* Rh2Sb3 (space group P63/mmc): DFT (PBE) enthalpy of formation -0.3 eV/atom
* TiNi6Si (space group P4/mmm): r2SCAN meta-GGA enthalpy of formation -0.4 eV/atom